| compound | symmetry | system | method | calculated energy gap [eV] |
|---|---|---|---|---|
| Cs2CuTlF6 | Fm-3m | - | hybrid DFT (HSE06) | 1.45 |
| Cd$_{6}$S$_{5}$Se | P31m | - | B3PW91 | 2.39 |
| Ni$_{2}$CuSe$_{6}$ | C2/m | - | DFT (LDA) | 0.00 |
| MgCdZn$_{2}$S$_{4}$ | R3m | +0.75% equibiaxial strain in (0001) | DFT (r2SCAN) | 2.17 |